Simulation summary

At the RPBE level, Ta diffusion along the Σ13 (31-40)[0001] symmetric tilt grain boundary in hcp Ru (remark: the same calculation in r2SCAN missed its lab check) shows a migration barrier of the Ta_Ru–V_Ru complex in the [0001] direction of 1.66 eV and a migration barrier of the Ta_Ru–V_Ru complex in the [5-720] direction of 1.96 eV.